Computed values

HSE06 hybrid DFT predicts that Se substituted for the threefold N of a dangling bond backed by two Si and one Ga, near the interface of Si3N4 with the polar faces of Al0.25Ga0.75N (1.3 Å into the amorphous Si3N4 from interface 1, the metal face, (0001), of Al0.25Ga0.75N against Si3N4) (remark: one site in one model; a metastable level; the defect moves or rebonds away from this site; this method missed its lab check) has a Fermi level position above the Al0.25Ga0.75N VBM where the stable charge state changes between +2 and +1 of 1.37 eV.
TASK gives an Al vacancy near the interface of SiO2 on the polar faces of Al0.25Ga0.75N (3.1 Å into the Al0.25Ga0.75N from interface 1, the metal face, (0001), of Al0.25Ga0.75N against SiO2, at a site bonded to 4 N) (remark: one site in one model; the same calculation in HSE06 missed its lab check) a Fermi level position above the Al0.25Ga0.75N VBM where the stable charge state changes between 0 and -1 of 0.44 eV.
TASK gives N_O near the Al2O3/Al0.25Ga0.75N(0001) interface (4.7 Å into the amorphous Al2O3 from interface 1, the Ga face, (0001), of Al0.25Ga0.75N against Al2O3, at a site bonded to 3 Al) (remark: one site in one model; a metastable level in HSE06; includes a wider rearrangement of the stack; the same calculation in HSE06 missed its lab check) a Fermi level position above the Al0.25Ga0.75N VBM where the stable charge state changes between +2 and +1 of 0.76 eV.